Calculated properties

monoclinic Mg2CdZnS4 (space group No. 8), ordered Cm structure by PET-OMat-S (machine-learned potential) → bulk modulus 57 GPa
orthorhombic CoNiCu3 (space group No. 42), ordered Fmm2 structure by PET-OMat-S (machine-learned potential) → bulk modulus 160 GPa
cubic Sr2ScNbO6 (space group No. 225) by PBEsol → bulk modulus 164 GPa
trigonal SiSb4Se7 (space group No. 164) by r2SCAN+rVV10 → bulk modulus 38 GPa
orthorhombic TaW3Ir2 (space group No. 65) by r2SCAN → bulk modulus 316 GPa
Ta2Co (space group I4/mcm) by SevenNet-0 (machine-learned potential) → bulk modulus 233 GPa
ScTiPbN (space group P-6m2) by MACE-MPA-0 (machine-learned potential) → bulk modulus 88 GPa
Cu3AlGa2Te6 (space group Cm), Cm order with 40% unlike pairs by PET-MAD-S 1.6 (machine-learned potential) → bulk modulus 50 GPa